compound; system; functional; remark; W 4f7/2 core-level binding energy relative to EF (calibrated against one experimental peak) [eV]; tungsten 4f7/2 core-electron binding energy shift (ΔCEBE) from the same level in the substrate [eV]
uncovered (110) face of tungsten; "surface W atom (bonded to H and 10 W, and to C of the adsorbate; level with the adsorbate-free surface's top heavy atom; one of 2 alike) beside the adsorbed product of the step GaMe3 → GaMe2* + Me*, θ = 0.88 nm⁻²"; RPBE ΔSCF on r2SCAN+rVV10 geometries; "its lab check passed, but had no case like this; the product may have lower forms"; 31.24; -0.15